## RbLa3Hf4Sb2Te2O24 (P1, No. 1)
r2SCAN meta-GGA results
calculated density: 7.13 g/cc
energy relative to competing phases: 37 meV/atom
cohesive energy: 5.94 eV atom⁻¹

## NiPdAlGe2 (P3m1, No. 156)
r2SCAN meta-GGA results
calculated density: 7.28 g/cc
energy relative to competing phases: 252 meV/atom
cohesive energy: 4.24 eV atom⁻¹
DOS at the Fermi level: 0.63 per eV per atom

## Ni6Ta2Mo2O17 (R32, No. 155)
r2SCAN+U+rVV10 results
calculated density: 6.20 g/cc
energy relative to competing phases: 55 meV/atom

## Cu2O (Ima2, No. 46)
r2SCAN+U+rVV10 results
calculated density: 6.22 g/cc
measured: Cu2O (cubic, Pn-3m): density = 6 g/cm³

## Li2Ni23O24 (P2/m, No. 10)
r2SCANh results
calculated density: 6.63 g/cc
energy relative to competing phases: 32 meV/atom

## OsRh31Ge16 (Pm, No. 6)
r2SCAN meta-GGA results
calculated density: 11.30 g/cc
energy relative to competing phases: 25 meV/atom
cohesive energy: 5.41 eV atom⁻¹
DOS at the Fermi level: 0.73 per eV per atom

## Pm2Ti2O7 (P2_1, No. 4)
r2SCAN meta-GGA results
calculated density: 6.13 g/cc

## K6Li5TlBa5Zn6GeF36 (Cm, No. 8)
r2SCAN meta-GGA results
calculated density: 4.72 g/cc
energy relative to competing phases: 32 meV/atom
cohesive energy: 4.31 eV atom⁻¹

## Fe4CoAs3Se (Cm, No. 8)
r2SCAN meta-GGA results
calculated density: 6.80 g/cc
cohesive energy: 3.93 eV atom⁻¹
DOS at the Fermi level: 0.394 per eV per atom

## PdAuO2 (Pmmm, No. 47)
r2SCAN meta-GGA results
calculated density: 10.11 g/cc
energy relative to competing phases: 112 meV/atom
cohesive energy: 3.57 eV atom⁻¹
DOS at the Fermi level: 0.22 per eV per atom

## Ag2HgGeTe3S (Cm, No. 8)
r2SCAN+rVV10 results
calculated density: 6.48 g/cc
energy relative to competing phases: 37 meV/atom
cohesive energy: 2.84 eV atom⁻¹

## Tl2Zr6N5 (R-3m)
r2SCAN meta-GGA results
calculated density: 8.88 g/cc
cohesive energy: 6.23 eV atom⁻¹
DOS at the Fermi level: 0.47 per eV per atom

## La15TcO15Se4S8F (Pm)
r2SCAN meta-GGA results
calculated density: 5.58 g/cc
energy relative to competing phases: 106 meV/atom
cohesive energy: 6.22 eV atom⁻¹

## Ti2Ir2PtZn (Cmmm, No. 65)
r2SCAN meta-GGA results
calculated density: 13.99 g/cc
energy relative to competing phases: 84 meV/atom
cohesive energy: 5.93 eV atom⁻¹
DOS at the Fermi level: 0.69 per eV per atom

## SrPt3Al2 (P6/mmm, No. 191)
r2SCAN meta-GGA results
calculated density: 11.03 g/cc
cohesive energy: 5.44 eV atom⁻¹
DOS at the Fermi level: 0.224 per eV per atom

## 3R-WS2
vdW-DF-cx results
calculated density: 7.75 g/cc
energy relative to competing phases: -906 meV/atom
measured: density = 7.73 g/cm³ (3R)